Relaxed structures from a DFT study of these cases:
- N on Si's site with added H near the interface of HfO2 on Si(001)
- N on Si's site near the interface of HfO2 on Si(001)

They can include metastable forms and reference structures, such as a clean host or a free molecule. Learned potentials proposed many of the starting structures, and made any amorphous part.

A periodic cell (H4Hf39NO90Si103, net moment 1 μB), relaxed in r2SCAN:
237
Lattice="10.8885 0 0 0 10.8885 0 -0.3885 -0.5417 31.6355" pbc="T T T"
O 1.279 9.342 0.156
O 1.137 4.136 0.291
Si 7.605 8.397 0.404
Si 0.128 10.494 0.382
Si 5.326 10.719 0.421
Si 2.374 3.088 0.547
Si 10.83 5.201 0.64
Si 7.397 3.19 0.745
Si 5.793 4.992 0.714
Si 2.349 8.225 0.693
Si 1.19 1.327 1.673
Si 9.286 9.507 1.692
Si 6.474 1.355 1.849
Si 3.928 4.141 1.926
Si 9.25 4.052 1.92
Si 6.641 6.812 1.903
Si 3.875 9.524 1.876
Si 1.086 6.761 1.971
Si 7.955 -0.001 3.109
Si 10.667 2.619 3.135
Si 2.49 0.031 3.178
Si 5.218 8.142 3.228
Si 10.57 8.171 3.199
Si 5.153 2.684 3.283
Si 2.528 5.462 3.276
Si 7.988 5.485 3.3
Si 9.285 1.329 4.539
Si 1.121 4.037 4.524
Si 1.088 9.543 4.524
Si 6.596 9.54 4.525
Si 3.799 1.348 4.627
Si 6.557 4.085 4.581
Si 3.841 6.831 4.629
Si 9.312 6.831 4.652
Si 5.215 -0.012 5.911
Si 10.618 -0.018 5.925
Si 7.928 2.707 5.91
Si 10.684 5.421 5.922
Si 2.442 8.191 5.927
Si 7.909 8.19 5.946
Si 2.437 2.718 5.958
Si 5.189 5.437 5.96
Si 1.063 1.359 7.296
Si 6.555 1.353 7.294
Si 3.808 4.079 7.32
Si 9.286 4.08 7.261
Si 1.116 6.795 7.309
Si 6.545 6.828 7.292
Si 3.822 9.545 7.266
Si 9.261 9.53 7.322
Si 2.454 0.009 8.623
Si 7.925 5.452 8.605
Si 5.163 8.188 8.633
Si 7.89 -0.007 8.693
Si 5.174 2.7 8.662
Si 10.596 2.721 8.659
Si 2.459 5.444 8.699
Si 10.617 8.15 8.664
Si 3.786 1.337 10.027
Si 9.235 1.383 10.043
Si 1.074 4.053 10.037
Si 6.555 4.114 9.955
Si 3.832 6.846 10.016
Si 9.248 6.784 10.023
Si 1.104 9.537 9.986
Si 6.488 9.526 10.047
Si 10.654 0.023 11.348
Si 5.227 5.482 11.32
Si 5.102 -0.017 11.436
Si 2.443 2.703 11.41
Si 7.83 2.754 11.374
Si 10.601 5.414 11.399
Si 7.833 8.113 11.374
Si 2.462 8.206 11.371
Si 3.837 4.159 12.629
Si 9.209 9.554 12.586
Si 6.35 1.502 12.728
Si 1.106 6.815 12.679
Si 1.115 1.318 12.817
Si 9.193 4.091 12.768
Si 6.508 6.76 12.827
Si 3.766 9.496 12.868
Si 7.816 0.09 13.823
Si 10.535 8.146 13.913
Si 10.581 2.688 14.104
Si 2.584 5.503 14.062
Si 4.994 2.904 14.224
Si 7.845 5.366 14.233
Si 5.083 8.05 14.215
Si 2.389 -0.063 14.29
Si 1.037 4.249 15.197
Si 6.511 9.634 15.155
Si 9.11 1.314 15.322
N 3.757 2.399 15.273
Si 9.355 6.76 15.37
Si 0.975 9.338 15.411
Si 6.462 4.059 15.705
Si 3.849 6.636 15.777
Si 3.346 1.134 16.293
Si 8.009 8.38 16.407
Si 10.24 10.577 16.52
Si 0.279 5.879 16.693
Si 1.909 7.612 16.69
Si 7.557 2.29 16.803
Si 5.397 -0.036 16.852
O 9.079 9.49 17.159
O 6.484 1.126 17.315
O 6.904 7.667 17.294
Si 5.081 5.077 17.397
O 2.321 1.399 17.538
O 10.552 0.349 17.983
H 8.268 2.818 17.992
O 5.08 9.771 18.039
O 4.162 3.958 18.118
H 2.026 8.05 18.1
O -0.046 5.363 18.164
O 5.897 5.804 18.634
Hf 6.04 7.955 19.096
Hf 1.119 1.307 19.254
Hf 9.27 10.182 19.31
O 7.805 8.891 19.404
O 1.741 10.217 19.527
O -0.187 2.786 19.633
O 3.965 7.874 19.596
Hf 3.757 9.999 19.728
O 8.138 0.86 19.849
O 4.431 1.074 19.847
O 8.679 6.111 19.871
Hf 10.207 4.787 19.95
O 6.118 3.002 20.119
Hf 4.077 3.253 20.078
O 10.216 8.709 20.271
O 2.589 4.625 20.474
Hf 6.953 4.953 20.502
O 8.626 3.723 20.639
O 10.605 0.361 20.696
O 5.57 9.726 20.651
Hf 6.318 0.944 20.761
O 2.214 2.051 20.807
O 6.623 7.131 20.847
O 4.925 5.062 21.073
Hf 3.404 6.601 21.143
Hf 8.515 7.82 21.201
Hf 9.333 1.958 21.329
O 0.432 5.239 21.522
Hf 0.923 9.553 21.458
O 1.598 7.627 21.581
O 3.004 10.107 21.633
O 7.779 9.825 21.859
O 7.451 1.906 22.179
O 4.093 2.885 22.241
Hf 1.787 3.777 22.211
O 4.48 7.678 22.343
O 9.218 6.283 22.437
O -0.105 2.771 22.482
O 6.997 4.882 22.53
O 5.355 0.489 22.631
Hf 3.335 0.874 22.726
Hf 5.823 9.059 22.722
O 10.236 8.668 22.804
O 3.113 5.418 22.935
Hf 0.244 6.717 22.993
Hf 5.085 4.482 23.215
O 1.094 -0.327 23.288
O 7.522 7.935 23.292
O 9.325 0.741 23.382
O 2.103 2.21 23.598
Hf 8.72 9.73 23.715
Hf 7.914 5.978 24.033
Hf 0.29 1.449 24.065
Hf 6.893 1.472 24.079
O 0.94 5.007 24.053
O 1.708 7.695 24.345
O 6.074 3.218 24.41
O 6.776 10.337 24.39
O 3.384 -0.254 24.461
O 5.793 5.968 24.513
O 5.062 8.578 24.743
O 10.015 6.632 24.845
Hf 2.694 5.959 24.942
O 3.732 4.195 25.083
O 8.626 4.388 25.219
Hf 1.727 9.56 25.235
O 0.33 2.835 25.519
O 5.22 1.307 25.584
O 8.935 9.585 25.71
O 0.82 0.391 25.789
O 8.085 1.482 25.767
Hf -0.29 4.778 25.759
O 7.727 6.998 25.872
Hf 4.858 10.252 25.872
Hf 5.747 7.233 26.082
Hf 4.459 2.958 26.399
O 1.49 5.625 26.549
O 3.731 6.818 26.48
Hf 9.489 7.745 26.571
O 0.423 8.7 26.721
Hf 7.871 3.261 26.843
O 3.128 9.479 26.762
O 6.004 4.152 26.904
O 6.306 9.185 27.044
Hf 8.082 -0.164 27.307
Hf 0.553 1.805 27.345
O 2.586 2.664 27.338
O 9.851 3.357 27.35
O 9.979 5.968 27.514
O 9.895 0.472 27.849
O 4.566 0.31 27.925
O 7.162 1.671 28.014
Hf 2.406 6.651 28.109
O 6.18 6.707 28.108
O 8.974 8.873 28.219
O 1.499 0.206 28.555
O 7.893 4.297 28.738
O 3.746 5.267 28.657
Hf -0.006 9.704 28.689
O 4.798 2.928 28.798
Hf 3.183 9.921 28.78
Hf 5.925 4.866 28.879
Hf 10.168 4.604 29.012
O 1.703 8.448 28.997
O 0.605 2.959 29.082
Hf 2.579 3.604 29.147
O 6.998 -0.473 29.203
O 1.278 5.351 29.193
O 4.429 8.42 29.23
Hf 6.405 8.458 29.159
Hf 5.704 1.139 29.271
O 7.484 7.364 30.524
O 10.215 10.266 30.496
O 4.432 -0.038 30.625
O 2.784 2.453 30.773
O 5.379 4.88 30.793
H 7.233 2.303 30.904
O 9.779 5.134 30.889
H 2.627 6.993 31.19
O 6.063 9.03 31.616

A periodic cell (H4Hf39NO90Si103, net moment 1 μB), relaxed in r2SCAN:
237
Lattice="10.8885 0 0 0 10.8885 0 -0.3885 -0.5417 31.6355" pbc="T T T"
O 1.249 9.318 0.155
O 1.118 4.118 0.292
Si 7.591 8.383 0.401
Si 0.111 10.483 0.382
Si 5.313 10.71 0.412
Si 2.358 3.074 0.544
Si 10.815 5.187 0.641
Si 7.378 3.177 0.741
Si 5.775 4.98 0.714
Si 2.328 8.209 0.686
Si 1.176 1.311 1.672
Si 9.268 9.492 1.69
Si 6.46 1.339 1.843
Si 9.231 4.036 1.915
Si 3.91 4.124 1.925
Si 6.622 6.799 1.901
Si 3.858 9.509 1.863
Si 1.071 6.744 1.97
Si 7.935 -0.02 3.105
Si 10.646 2.599 3.128
Si 2.473 0.01 3.172
Si 5.195 8.125 3.221
Si 10.55 8.151 3.193
Si 5.134 2.662 3.276
Si 2.508 5.44 3.274
Si 7.967 5.466 3.296
Si 9.266 1.308 4.532
Si 1.096 4.016 4.518
Si 1.069 9.522 4.516
Si 6.574 9.52 4.518
Si 3.782 1.326 4.62
Si 6.534 4.063 4.575
Si 3.819 6.812 4.622
Si 9.29 6.81 4.646
Si 5.191 -0.039 5.907
Si 10.597 -0.043 5.917
Si 2.416 2.695 5.944
Si 7.903 2.68 5.901
Si 10.657 5.398 5.916
Si 2.415 8.165 5.921
Si 7.885 8.168 5.936
Si 5.162 5.413 5.951
Si 1.052 1.331 7.279
Si 6.533 1.325 7.287
Si 3.77 4.064 7.311
Si 9.256 4.053 7.251
Si 1.083 6.776 7.304
Si 6.523 6.8 7.279
Si 3.799 9.514 7.26
Si 9.24 9.502 7.313
Si 2.424 -0.03 8.614
Si 5.139 2.679 8.635
Si 10.582 2.691 8.628
Si 7.902 5.431 8.597
Si 5.133 8.144 8.621
Si 7.87 -0.041 8.68
Si 2.418 5.427 8.698
Si 10.588 8.126 8.667
Si 6.509 4.094 9.926
Si 3.76 1.313 10.001
Si 9.243 1.341 10.01
Si 1.011 4.043 10.026
Si 3.781 6.833 10.023
Si 9.223 6.752 10.03
Si 1.079 9.506 9.995
Si 6.474 9.469 10.025
Si 7.857 2.756 11.28
Si 5.175 5.451 11.302
Si 5.066 -0.083 11.376
Si 10.632 -0.014 11.36
Si 2.368 2.649 11.355
Si 10.56 5.398 11.428
Si 7.803 8.062 11.383
Si 2.425 8.192 11.407
Si 6.48 1.372 12.566
Si 3.727 4.131 12.585
Si 9.218 9.474 12.595
Si 1.116 6.755 12.725
Si 1.074 1.316 12.829
Si 9.119 4.053 12.778
Si 6.43 6.716 12.832
Si 3.732 9.525 12.89
Si 7.843 0.019 13.828
Si 5.019 2.696 13.821
Si 10.542 8.094 13.951
Si 10.545 2.72 14.09
Si 2.529 5.406 14.126
Si 7.648 5.231 14.242
Si 5.041 8.048 14.219
Si 2.484 0.104 14.349
Si 6.489 9.619 15.162
Si 9.114 1.3 15.292
Si 1.034 4.124 15.353
Si 9.242 6.7 15.392
Si 1.035 9.392 15.381
N 4.694 2.64 15.497
Si 3.812 6.619 15.768
Si 6.128 3.72 15.982
Si 3.617 1.352 16.3
Si 7.998 8.385 16.414
Si 10.27 10.58 16.49
Si 0.191 5.87 16.657
Si 1.853 7.6 16.658
Si 5.459 -0.052 16.895
Si 7.62 2.172 16.893
O 9.124 9.479 17.14
O 6.917 7.692 17.346
O 6.667 0.935 17.471
O 2.517 1.594 17.498
Si 4.988 5.141 17.496
O 10.605 0.385 17.938
H 8.388 2.792 17.999
O 5.051 9.738 18.034
H 1.996 7.995 18.081
O 4.049 4.049 18.216
O -0.043 5.427 18.177
O 5.882 5.842 18.676
Hf 6.053 7.996 19.133
Hf 1.187 1.377 19.196
Hf 9.319 10.211 19.278
O 7.832 8.941 19.423
O 1.775 10.288 19.474
O -0.143 2.821 19.613
O 3.968 7.89 19.619
Hf 3.768 10.019 19.723
O 8.188 0.873 19.867
O 4.465 1.085 19.855
Hf 10.228 4.821 19.948
O 8.688 6.139 19.891
O 6.134 3.024 20.109
Hf 4.088 3.268 20.138
O 10.242 8.746 20.263
O 2.601 4.655 20.532
Hf 6.972 4.974 20.524
O 8.649 3.74 20.627
O 5.587 9.737 20.647
O -0.236 0.402 20.665
Hf 6.351 0.939 20.76
O 2.244 2.082 20.794
O 6.645 7.167 20.881
O 4.946 5.082 21.11
Hf 3.41 6.627 21.164
Hf 8.536 7.861 21.206
Hf 9.359 1.978 21.32
O 0.435 5.273 21.534
Hf 0.932 9.599 21.45
O 1.606 7.664 21.59
O 3.001 10.137 21.621
O 7.764 9.864 21.885
O 7.468 1.926 22.175
Hf 1.788 3.816 22.24
O 4.123 2.893 22.277
O 9.23 6.322 22.447
O 4.484 7.709 22.359
O -0.09 2.798 22.485
O 7.024 4.897 22.546
O 5.371 0.497 22.631
Hf 3.347 0.888 22.735
Hf 5.836 9.078 22.736
O 10.241 8.706 22.795
O 3.133 5.444 22.964
Hf 0.255 6.753 22.999
Hf 5.107 4.504 23.24
O 1.106 -0.302 23.287
O 7.541 7.968 23.315
O 9.344 0.761 23.373
O 2.115 2.227 23.6
Hf 8.727 9.757 23.727
Hf 7.931 6.009 24.04
Hf 0.3 1.471 24.066
Hf 6.896 1.496 24.072
O 0.951 5.032 24.058
O 6.122 3.253 24.435
O 1.717 7.716 24.357
O 6.778 10.365 24.421
O 3.395 -0.248 24.457
O 5.808 5.995 24.52
O 5.074 8.596 24.755
O 10.028 6.66 24.853
Hf 2.706 5.982 24.958
O 3.748 4.213 25.103
O 8.642 4.417 25.223
Hf 1.737 9.579 25.242
O 0.341 2.858 25.521
O 5.202 1.338 25.564
O 8.945 9.605 25.718
O 0.825 0.412 25.79
O 8.094 1.501 25.761
Hf -0.279 4.799 25.765
O 7.737 7.017 25.887
Hf 4.873 10.277 25.872
Hf 5.756 7.254 26.094
Hf 4.456 2.971 26.423
O 3.741 6.839 26.494
O 1.499 5.645 26.561
Hf 9.497 7.763 26.581
O 0.431 8.723 26.729
Hf 7.869 3.279 26.826
O 3.137 9.502 26.762
O 6.003 4.173 26.916
O 6.312 9.203 27.056
Hf 8.086 -0.149 27.309
Hf 0.551 1.824 27.347
O 2.582 2.682 27.349
O 9.848 3.372 27.347
O 9.986 5.985 27.52
O 4.573 0.332 27.922
O 9.897 0.491 27.854
O 7.156 1.685 28.003
Hf 2.415 6.668 28.125
O 6.185 6.723 28.118
O 8.979 8.892 28.225
O 1.503 0.225 28.556
O 7.898 4.309 28.737
O 3.749 5.279 28.666
Hf -0.001 9.722 28.693
O 4.798 2.941 28.803
Hf 3.187 9.941 28.778
Hf 5.933 4.882 28.885
Hf 10.161 4.615 29.012
O 1.708 8.469 29.005
O 0.6 2.976 29.085
O 7.002 -0.456 29.212
Hf 2.574 3.62 29.157
O 1.279 5.366 29.203
O 4.424 8.429 29.222
Hf 6.402 8.474 29.167
Hf 5.711 1.155 29.273
O 7.475 7.354 30.522
O 10.211 10.276 30.5
O 4.425 -0.038 30.618
O 2.773 2.45 30.772
O 5.369 4.875 30.797
H 7.216 2.294 30.899
O 9.768 5.131 30.893
H 2.605 6.978 31.182
O 6.05 9.02 31.605

A periodic cell (H4Hf39NO90Si103, net moment 1 μB), relaxed in r2SCAN:
237
Lattice="10.8885 0 0 0 10.8885 0 -0.3885 -0.5417 31.6355" pbc="T T T"
O 1.336 9.386 0.152
O 1.187 4.175 0.269
Si 7.64 8.407 0.395
Si 0.156 10.507 0.395
Si 5.36 10.73 0.425
Si 2.397 3.099 0.552
Si 10.86 5.215 0.637
Si 7.442 3.206 0.738
Si 5.828 5.002 0.72
Si 2.39 8.252 0.693
Si 1.222 1.345 1.682
Si 9.322 9.513 1.698
Si 6.525 1.367 1.841
Si 3.967 4.145 1.924
Si 9.297 4.062 1.927
Si 6.685 6.826 1.9
Si 3.921 9.538 1.886
Si 1.124 6.78 1.96
Si 8.005 0.018 3.113
Si 2.542 0.055 3.184
Si 10.718 2.641 3.152
Si 5.275 8.162 3.235
Si 10.62 8.187 3.203
Si 5.209 2.696 3.28
Si 2.575 5.483 3.267
Si 8.042 5.506 3.301
Si 9.341 1.344 4.546
Si 1.184 4.06 4.535
Si 1.144 9.562 4.526
Si 6.656 9.558 4.535
Si 3.864 1.366 4.634
Si 6.614 4.101 4.578
Si 3.895 6.846 4.625
Si 9.37 6.847 4.661
Si 5.28 0.008 5.925
Si 10.684 0.005 5.931
Si 7.99 2.73 5.913
Si 10.749 5.444 5.934
Si 2.505 8.212 5.927
Si 2.519 2.751 5.966
Si 5.252 5.459 5.956
Si 7.977 8.214 5.956
Si 1.149 1.381 7.287
Si 6.626 1.379 7.304
Si 3.89 4.116 7.341
Si 9.354 4.097 7.268
Si 1.187 6.823 7.319
Si 6.612 6.842 7.292
Si 3.89 9.555 7.276
Si 9.334 9.553 7.334
Si 2.531 0.033 8.624
Si 10.696 2.747 8.646
Si 7.998 5.478 8.61
Si 5.235 8.193 8.642
Si 7.971 0.025 8.699
Si 5.267 2.74 8.68
Si 2.54 5.489 8.719
Si 10.698 8.18 8.679
Si 3.864 1.375 10.018
Si 9.358 1.402 10.03
Si 1.152 4.09 10.039
Si 6.663 4.139 9.994
Si 9.324 6.807 10.026
Si 6.565 9.541 10.036
Si 1.19 9.569 10.004
Si 3.912 6.879 10.068
Si 5.191 0.018 11.402
Si 10.736 0.042 11.374
Si 2.51 2.721 11.4
Si 8.033 2.807 11.371
Si 5.302 5.481 11.363
Si 10.685 5.454 11.401
Si 7.918 8.144 11.368
Si 2.55 8.28 11.418
Si 6.571 1.471 12.616
Si 9.307 9.549 12.616
Si 3.919 4.108 12.67
Si 1.189 6.85 12.678
Si 1.176 1.371 12.835
Si 6.603 6.796 12.824
Si 9.374 4.111 12.852
Si 3.84 9.639 12.907
Si 7.944 0.101 13.855
Si 5.265 2.797 14.041
Si 2.624 5.516 13.994
Si 10.636 8.169 13.951
Si -0.081 2.775 14.24
Si 7.951 5.405 14.225
Si 5.195 8.169 14.154
Si 2.49 0.152 14.392
Si 6.564 9.721 15.219
Si 9.223 1.372 15.342
Si 9.464 6.761 15.418
Si 1.057 9.44 15.41
Si 1.585 4.064 15.492
Si 6.516 4.032 15.589
Si 3.873 6.771 15.577
N 3.068 3.201 16.19
Si 3.278 1.419 16.438
Si 8.026 8.343 16.432
Si 10.26 10.577 16.548
Si 1.967 7.662 16.632
Si 0.433 5.817 16.701
Si 5.396 0.157 16.847
Si 7.637 2.354 16.805
Si 4.941 5.132 17.002
O 9.111 9.463 17.2
O 3.72 3.926 17.346
O 6.928 7.577 17.323
O 6.584 1.19 17.368
O 2.427 1.192 17.841
O 10.538 0.346 18.031
H 8.328 2.939 17.984
H 2.177 8.083 18.034
O 4.997 9.906 17.995
O 0.041 5.404 18.209
O 5.481 5.641 18.462
Hf 5.911 7.951 19.01
Hf 9.232 10.143 19.305
Hf 1.047 1.246 19.362
O 7.685 8.922 19.404
O 3.867 7.869 19.574
O 1.622 10.118 19.607
O -0.195 2.779 19.684
Hf 3.652 9.995 19.682
O 8.61 6.06 19.836
O 8.124 0.834 19.855
Hf 10.177 4.77 19.919
O 4.414 1.017 19.988
O 6.048 2.985 19.997
Hf 4.058 3.124 20.314
O 10.084 8.664 20.346
Hf 6.873 4.858 20.445
O 2.553 4.51 20.457
O 8.578 3.696 20.632
O 6.502 7.003 20.644
O 5.462 9.623 20.622
O 10.533 0.325 20.745
Hf 6.317 0.726 20.797
O 2.168 1.945 20.946
O 4.87 4.988 21.109
Hf 3.36 6.557 21.118
Hf 8.355 7.742 21.113
Hf 9.251 1.935 21.348
O 0.373 5.229 21.507
Hf 0.876 9.514 21.498
O 1.553 7.584 21.588
O 2.979 10.025 21.642
O 7.572 9.927 21.885
O 7.348 1.872 22.162
Hf 1.676 3.764 22.237
O 4.118 2.811 22.295
O 4.456 7.586 22.323
O 9.169 6.324 22.408
O -0.192 2.77 22.514
O 6.964 4.896 22.486
O 5.269 0.404 22.664
Hf 3.225 0.81 22.742
Hf 5.675 9.069 22.774
O 3.054 5.368 22.924
O 10.226 8.71 22.9
Hf 0.184 6.722 22.989
O 7.414 7.928 23.171
O 1.119 -0.27 23.258
Hf 5.069 4.498 23.25
O 9.268 0.709 23.365
O 2.051 2.226 23.625
Hf 8.629 9.711 23.691
O 0.877 5.001 24.04
Hf 7.875 5.986 24.008
Hf 0.232 1.44 24.074
Hf 6.804 1.452 24.074
O 1.672 7.688 24.343
O 6.098 3.237 24.405
O 3.331 -0.288 24.49
O 5.766 5.971 24.508
O 6.69 10.318 24.474
O 9.961 6.624 24.83
O 4.973 8.554 24.757
Hf 2.639 5.943 24.935
O 3.712 4.194 25.094
O 8.572 4.404 25.199
Hf 1.683 9.54 25.264
O 0.279 2.828 25.524
O 5.13 1.331 25.562
O 8.036 1.485 25.734
O 8.905 9.595 25.68
O 0.758 0.373 25.787
Hf 10.539 4.77 25.758
O 7.675 7.053 25.809
Hf 4.82 10.259 25.889
Hf 5.696 7.229 26.102
Hf 4.387 2.955 26.443
O 1.431 5.618 26.533
O 3.68 6.791 26.477
Hf 9.443 7.751 26.557
O 0.383 8.675 26.728
Hf 7.801 3.264 26.807
O 3.084 9.459 26.781
O 5.943 4.169 26.894
O 6.251 9.172 27.047
Hf 8.035 -0.159 27.276
O 9.781 3.352 27.334
Hf 0.492 1.801 27.352
O 2.516 2.672 27.355
O 9.907 5.965 27.495
O 9.839 0.468 27.85
O 4.513 0.317 27.921
O 7.098 1.673 27.97
Hf 2.343 6.644 28.103
O 6.149 6.713 28.112
O 8.922 8.875 28.199
O 1.45 0.199 28.546
O 7.841 4.296 28.723
O 3.683 5.27 28.678
Hf -0.053 9.702 28.698
O 4.751 2.933 28.778
Hf 3.144 9.912 28.796
Hf 5.874 4.869 28.878
Hf 10.082 4.6 29.006
O 1.663 8.444 28.997
O 0.528 2.957 29.085
O 6.966 -0.457 29.175
Hf 2.499 3.612 29.165
O 1.204 5.352 29.169
O 4.411 8.439 29.244
Hf 6.391 8.469 29.176
Hf 5.663 1.145 29.266
O 7.508 7.375 30.509
O 10.208 10.253 30.508
O 4.439 -0.027 30.632
O 2.773 2.438 30.756
O 5.383 4.884 30.794
H 7.26 2.323 30.892
O 9.768 5.124 30.893
H 2.663 7.028 31.18
O 6.091 9.039 31.587

A periodic cell (H4Hf39NO90Si103, charge +1), relaxed in r2SCAN:
237
Lattice="10.8885 0 0 0 10.8885 0 -0.3885 -0.5417 31.6355" pbc="T T T"
O 1.276 9.344 0.156
O 1.144 4.141 0.28
Si 7.607 8.392 0.396
Si 0.125 10.494 0.39
Si 5.325 10.713 0.417
Si 2.375 3.088 0.539
Si 10.834 5.201 0.639
Si 7.396 3.188 0.74
Si 5.79 4.989 0.718
Si 2.346 8.223 0.688
Si 1.194 1.327 1.668
Si 9.283 9.502 1.69
Si 6.474 1.35 1.841
Si 9.255 4.046 1.912
Si 3.928 4.135 1.924
Si 6.645 6.81 1.898
Si 3.877 9.518 1.871
Si 1.088 6.759 1.97
Si 7.955 -0.004 3.103
Si 10.673 2.615 3.128
Si 2.493 0.027 3.169
Si 5.223 8.138 3.221
Si 10.57 8.166 3.194
Si 5.153 2.678 3.278
Si 2.531 5.457 3.27
Si 7.995 5.482 3.29
Si 9.291 1.325 4.527
Si 1.127 4.031 4.516
Si 1.092 9.54 4.513
Si 6.6 9.535 4.519
Si 3.798 1.343 4.624
Si 6.563 4.08 4.568
Si 3.848 6.825 4.618
Si 9.316 6.824 4.648
Si 5.218 -0.017 5.901
Si 10.622 -0.022 5.912
Si 7.937 2.705 5.895
Si 5.198 5.433 5.947
Si 10.69 5.41 5.91
Si 2.449 8.186 5.91
Si 7.91 8.183 5.938
Si 2.436 2.712 5.956
Si 1.05 1.36 7.292
Si 6.565 1.352 7.273
Si 3.828 4.068 7.306
Si 9.289 4.078 7.252
Si 1.129 6.786 7.285
Si 6.549 6.82 7.287
Si 3.826 9.539 7.252
Si 9.271 9.523 7.306
Si 2.456 0.01 8.595
Si 7.936 5.449 8.598
Si 10.625 8.13 8.635
Si 5.168 8.185 8.623
Si 7.893 -0.015 8.664
Si 5.209 2.705 8.652
Si 10.574 2.715 8.665
Si 2.468 5.429 8.669
Si 1.108 9.529 9.943
Si 3.811 1.33 9.983
Si 1.077 4.054 10.009
Si 6.597 4.104 9.969
Si 3.852 6.815 9.99
Si 9.264 6.778 10.014
Si 6.514 9.519 10.029
Si 9.181 1.385 10.051
Si 10.599 -0.03 11.285
Si 2.477 2.703 11.341
Si 5.277 5.492 11.31
Si 2.43 8.159 11.308
Si 5.129 -0.011 11.397
Si 10.604 5.399 11.382
Si 7.861 8.116 11.365
Si 7.803 2.745 11.457
Si 3.82 4.211 12.572
Si 9.181 9.573 12.628
Si 1.084 1.319 12.675
Si 1.066 6.84 12.666
Si 6.233 1.508 12.819
Si 9.284 4.041 12.802
Si 6.567 6.764 12.83
Si 3.855 9.399 12.762
Si 7.795 0.134 13.867
Si 10.512 8.145 13.944
Si 2.183 10.54 13.868
Si 2.568 5.572 13.956
Si -0.128 2.697 14.123
Si 7.92 5.359 14.201
Si 5.169 8.073 14.235
Si 4.744 2.99 14.309
Si 1.698 3.833 15.209
Si 9.232 1.324 15.284
Si 6.5 9.719 15.26
N 3.246 2.776 15.392
Si 9.44 6.675 15.448
Si 1.049 9.309 15.467
Si 6.512 3.993 15.597
Si 3.902 6.595 15.683
Si 8.034 8.352 16.454
Si 10.29 10.58 16.539
Si 0.503 5.591 16.625
Si 1.976 7.492 16.653
Si 7.726 2.338 16.78
Si 5.42 0.274 16.932
Si 3.706 2.21 16.983
Si 5.17 5.004 17.24
O 9.143 9.475 17.178
O 6.916 7.638 17.348
O 6.757 1.14 17.405
O 4.329 3.598 17.793
O 2.44 1.848 17.929
H 8.417 3.006 17.913
O 10.615 0.374 17.991
O 4.978 9.995 18
O 0.075 5.205 18.121
H 2.061 7.944 18.063
O 5.739 5.685 18.603
Hf 6.019 7.968 19.118
Hf 9.293 10.204 19.308
Hf 1.107 1.351 19.382
O 7.784 8.946 19.415
O 1.732 10.238 19.537
O 3.954 7.88 19.572
O -0.201 2.79 19.737
Hf 3.735 9.996 19.729
O 8.693 6.115 19.83
O 8.18 0.88 19.884
Hf 10.218 4.806 19.931
O 4.458 1.061 19.956
O 6.135 2.989 20.115
Hf 4.116 3.174 20.273
O 10.196 8.715 20.284
O 2.617 4.552 20.451
Hf 6.958 4.914 20.509
O 5.559 9.669 20.628
O 10.591 0.353 20.749
O 8.642 3.748 20.686
Hf 6.365 0.835 20.812
O 6.625 7.071 20.769
O 2.206 1.987 20.976
O 4.931 5.034 21.117
Hf 3.404 6.589 21.147
Hf 8.494 7.827 21.177
Hf 9.321 1.968 21.386
O 0.447 5.255 21.502
Hf 0.926 9.561 21.479
O 1.602 7.626 21.577
O 3.012 10.069 21.649
O 7.692 9.905 21.881
O 7.42 1.898 22.212
O 4.143 2.855 22.293
Hf 1.752 3.785 22.253
O 4.503 7.647 22.323
O 9.219 6.314 22.41
O -0.118 2.803 22.537
O 7.009 4.89 22.541
O 5.326 0.434 22.658
Hf 3.288 0.846 22.76
O 10.238 8.704 22.816
Hf 5.779 9.085 22.778
O 3.101 5.414 22.931
Hf 0.239 6.736 22.989
O 7.507 7.956 23.238
O 1.135 -0.276 23.275
Hf 5.102 4.517 23.263
O 9.342 0.742 23.38
O 2.114 2.242 23.653
Hf 8.701 9.75 23.719
O 0.927 5.023 24.049
Hf 7.927 6.006 24.032
Hf 0.294 1.466 24.095
Hf 6.85 1.478 24.114
O 1.699 7.714 24.338
O 6.767 10.342 24.444
O 3.371 -0.268 24.492
O 6.077 3.244 24.454
O 5.81 5.995 24.517
O 10.005 6.649 24.833
O 5.043 8.585 24.755
Hf 2.679 5.981 24.952
O 3.739 4.233 25.095
O 8.618 4.416 25.223
Hf 1.719 9.562 25.27
O 0.33 2.854 25.542
O 5.182 1.321 25.587
O 8.952 9.611 25.703
O 0.807 0.395 25.803
O 8.079 1.504 25.759
Hf -0.3 4.792 25.768
O 7.725 7.048 25.848
Hf 4.841 10.264 25.908
Hf 5.746 7.247 26.106
Hf 4.449 2.983 26.416
O 1.478 5.655 26.549
O 3.725 6.835 26.48
Hf 9.488 7.764 26.575
O 0.425 8.698 26.737
Hf 7.858 3.283 26.844
O 3.113 9.484 26.79
O 5.995 4.185 26.913
O 6.291 9.188 27.055
Hf 8.078 -0.15 27.306
O 2.577 2.687 27.347
Hf 0.543 1.821 27.366
O 9.836 3.374 27.355
O 9.96 5.982 27.508
O 4.554 0.317 27.937
O 9.881 0.491 27.86
O 7.142 1.682 27.998
Hf 2.406 6.679 28.122
O 6.186 6.723 28.115
O 8.966 8.892 28.213
O 1.488 0.222 28.565
O 7.884 4.307 28.744
O 3.741 5.287 28.66
Hf -0.016 9.72 28.706
O 4.793 2.943 28.789
Hf 3.172 9.937 28.817
Hf 5.92 4.883 28.891
Hf 10.156 4.623 29.017
O 1.69 8.469 29.018
O 0.595 2.981 29.089
O 6.99 -0.457 29.2
Hf 2.57 3.627 29.154
O 1.268 5.374 29.186
O 4.407 8.412 29.22
Hf 6.389 8.473 29.176
Hf 5.699 1.155 29.275
O 7.483 7.36 30.514
O 10.205 10.273 30.507
O 4.42 -0.047 30.62
O 2.786 2.455 30.763
O 5.363 4.88 30.798
H 7.223 2.304 30.896
O 9.776 5.144 30.894
H 2.623 6.995 31.182
O 6.06 9.025 31.593
